First-principles data

## Ca- and W-codoped o-Hf0.5Zr0.5O2 (Pca2₁), Ca at 3.12% and W at 3.12% of the cation sublattice, σ = 0, Hf15Zr15CaWO64 SQS (one configuration), monodomain, direction 1 = longest axis, direction 3 = +P defined from the fluorite structure
r2SCAN results
remark: not checked against measurements
piezoelectric constant d33: -1.9 pm/V
piezoelectric constant d31: -6.4 pm/V
piezoelectric constant d32: -2.0 pm/V
piezoelectric constant d15: -4.7 pm/V
piezoelectric constant d24: 7.5 pm/V
piezoelectric constant d33,f of a clamped film (along c): -4.12 pm/V

## polar orthorhombic (Pca21) Hf0.5Zr0.5O2 with Al on 3.12% of the cation sites and H on 1.56% of the anion sites, stress-free, one quasi-random Zr16Hf15AlO63H cell, single domain, axis 1 the long one and 3 along the polarization as counted from fluorite
LDA results
remark: not checked against measurements
piezoelectric constant d33: -3.5 pm/V
piezoelectric constant d31: -1.1 pm/V
piezoelectric constant d32: -2.3 pm/V
piezoelectric constant d15: -1.8 pm/V
piezoelectric constant d24: 8.3 pm/V
piezoelectric constant d33,f of a clamped film (along c): -4.65 pm/V

## Hf0.25Zr0.75O2 (polar orthorhombic Pca2₁) doped with Ga on 6.25% of the cation sublattice and charge-balanced by vacancies on 1.56% of O sites, σ = 0, Zr23Hf7Ga2O63 SQS (one configuration), monodomain, direction 1 = longest axis, direction 3 = +P defined from the fluorite structure
LDA results
remark: not checked against measurements
piezoelectric constant d33: -2.3 pm/V
piezoelectric constant d31: 0.6 pm/V
piezoelectric constant d32: -3.4 pm/V
piezoelectric constant d15: -1.4 pm/V
piezoelectric constant d24: 15.4 pm/V
piezoelectric constant d33,f of a clamped film (along c): -3.38 pm/V

## Zn0.67Mg0.33O (wurtzite), Ga content 4.17% of cation sites, compensating cation vacancies 2.08% of cation sites, zero stress, single Zn29Mg16Ga2O48 SQS, monodomain state
r2SCAN results
remark: the same calculation in r2SCAN+rVV10 missed its lab check
piezoelectric constant d33: 15.6 pm/V
piezoelectric constant d31: -7.0 pm/V
piezoelectric constant d15: -10.4 pm/V
piezoelectric constant d33,f of a clamped film (along c): 7.99 pm/V

## polar orthorhombic (Pca21) HfO2 with Se on 3.12% of the anion sites, 0 GPa, relaxed Hf32O62Se2 supercell, single domain, 1-axis on the long axis, 3-axis on the polarization vector as defined from cubic fluorite
r2SCAN results
remark: not checked against measurements
piezoelectric constant d33: -2.1 pm/V
piezoelectric constant d31: -2.1 pm/V
piezoelectric constant d32: -3.6 pm/V
piezoelectric constant d15: -3.1 pm/V
piezoelectric constant d24: 9.5 pm/V
piezoelectric constant d33,f of a clamped film (along c): -4.03 pm/V

## Si- and Ti-codoped o-ZrO2 (Pca2₁), Si at 3.12% and Ti at 3.12% of the cation sublattice, σ = 0, Zr30SiTiO64 SQS (one configuration), monodomain, direction 1 = longest axis, direction 3 = +P defined from the fluorite structure
LDA results
remark: not checked against measurements; the polar phase is strongly distorted; functionals disagree widely
piezoelectric constant d33: -8.2 pm/V
piezoelectric constant d33,f of a clamped film (along c): -8.86 pm/V

## polar orthorhombic (Pca21) Hf0.5Zr0.5O2 with Sr on 6.25% of the cation sites and Ta on 12.5% of the cation sites, stress-free, one quasi-random Hf13Zr13Ta4Sr2O64 cell, single domain, axis 1 the long one and 3 along the polarization as counted from fluorite
HSE06 results
remark: not checked against measurements
piezoelectric constant d33: -0.8 pm/V
piezoelectric constant d31: -8.9 pm/V
piezoelectric constant d32: -2.5 pm/V
piezoelectric constant d15: -5.4 pm/V
piezoelectric constant d24: 9.4 pm/V
piezoelectric constant d33,f of a clamped film (along c): -3.47 pm/V

## Ba- and Mo-codoped o-HfO2 (Pca2₁), Ba at 3.12% and Mo at 3.12% of the cation sublattice, σ = 0, Hf30BaMoO64 SQS (one configuration), monodomain, direction 1 = longest axis, direction 3 = +P defined from the fluorite structure
PBEsol results
remark: not checked against measurements; uncertain, as one strain is very soft; functionals disagree widely
piezoelectric constant d33: -2.4 pm/V